Calculations on ordered BiSbTe<sub>1.5</sub>Se<sub>1.5</sub> (R3m, no. 160) with perturbation theory (r²SCAN) yield an electronic permittivity, as AMSET was given it of 22.6.